Calculated properties

With GFN1-xTB (tight binding), we obtain for Al2Ga2NAs3 [C2] an energy of mixing from Ga4NAs3 and Al4NAs3 in the I-42m structure of -40.55 meV/atom.
Calculations on AlGa3NAs3 [Cm] with SevenNet-0 (machine-learned potential) yield an energy of mixing from Ga4NAs3 and Al4NAs3 in the I-42m structure of -5.725 meV/atom.